Formula & Symmetry & Functional & Result \\
\hline
Mg$_2$TiGa & No. 123 & r2SCAN & reflection dip wavelength λ$_{dip}$ 390 nm; reflectance at the dip 43 % \\
K$_6$EuBr$_8$ & No. 225 & r2SCAN + SOC & orbital magnetic moment of europium with spins along the a axis -0.007 Bohr magnetons \\
monoclinic CoLiCsI4 & P2_1/m & r2SCAN+U+rVV10 & average Cs Bader charge 0.84 e; average Li Bader charge 0.91 e; average Co Bader charge 0.86 e; average I Bader charge -0.65 e \\
C$_8$H$_{14}$ClN$_3$O$_4$ & No. 2 & r2SCAN+rVV10 & average C Bader charge 0.74 e; average H Bader charge 0.17 e; average O Bader charge -1.09 e; average N Bader charge -1.07 e; average Cl Bader charge -0.75 e \\